Simulation summary

Q: What does PBE0-D3(BJ)/SMD//B3LYP-D4 give for the aqueous oxidation of the Si-As bond of SiH2(OH)-AsH2 (a cluster model of arsenic-doped silicon) by H2O2 with F⁻ (+3 explicit H2O, [preassociated etchant] = 1 M, stepwise oxidation) (remark: this method missed its lab check; the change with temperature is unreliable)?
A: The base-10 logarithm of the per-bond Eyring rate in s⁻¹ at 80 °C and a pre-associated etchant concentration of 1 mol L⁻¹ is 2.0.